DFT results

[r2SCAN] FeBaAs₂ (space group Imm2, No. 44): heat of formation = -0.76 eV/atom
[r2SCAN+rVV10] TaAuSbS₅ (space group P-1, No. 2): heat of formation = -0.53 eV/atom
[r2SCAN] V2Mn3Al (space group P-3m1), no spin: heat of formation = -0.12 eV/atom
[r2SCAN+U] Cr₃FeO₆ (space group R3, No. 146): heat of formation = -2.20 eV/atom
[r2SCAN+U] WCu₃O₆ (space group Pa-3, No. 205): heat of formation = -1.35 eV/atom
[r2SCAN] ZnSrS₂ (space group Cmc2₁, No. 36): heat of formation = -1.68 eV/atom
[r2SCAN] Pd₂Ca₂O₅ (space group Pm, No. 6): heat of formation = -1.77 eV/atom
[r2SCAN] Cu₂V₂La (space group P3m1, No. 156): heat of formation = -0.01 eV/atom